| Crystal | System | Functional | Remark | Reverse barrier (largest rise from a minimum to a saddle) [eV] |
|---|---|---|---|---|
| amorphous HfO2 with 6.7 OH/nm² | reaction O-AlMe2* + H2O → O-AlMe(OH)* + CH4 (co-reactant's ligand exchange; following O-H* + AlMe3 → O-AlMe2* + CH4; the grafted Al is bonded to one O and one OH of the surface), A = 1.19 nm² per surface cell | HSE06-D3(BJ)//r2SCAN+rVV10 | r2SCAN+rVV10 missed its lab check on barriers; a higher saddle may lie on the way; one patch of a glass that a learned potential made; other bonds change too; the barrier may be largely the molecule's release from another site | 1.25 |